Simulation summary

The (11-20) face of CGeSi₂ (P3m1, #156) (6.9 Å thick) was studied in DFT (PBEsol), where its surface formation energy equals 0.51 J/m^2.
Within PET-MAD-S 1.6 (machine-learned potential), the (100) face of TaW (Cmmm, #65) (6.4 Å thick) is found to have a surface formation energy of 3.58 J/m^2.
The (110) face of Al₂NiPt (Pmmm, #47) (4.2 Å thick) was studied in DFT (PBE), where its surface formation energy equals 1.31 J/m^2.
The (10-11) face of potassium phosphide (K₃P) (P6₃/mmc, #194) (8.9 Å thick) was studied in r2SCAN meta-GGA (remark: doubtful: it includes the strain energy of another functional's geometry), where its surface formation energy equals 0.30 J/m^2.